First-principles data

HLE16 predicts that ordered Cd₀.₅Zn₀.₅S (space group P3m1, no. 156) (+2% biaxial strain in (0001), no Poisson relaxation) has a calculated bandgap energy of 2.8 eV.
PBEsol gives Al₄BN₅ (space group R3m, no. 160) a heat of formation of -1.2 eV/atom.